Computed values

crystal  symmetry  theory  ΔH_f [eV per atom]
tetragonal CuMoTi2  #123  BEEF-vdW  -0.13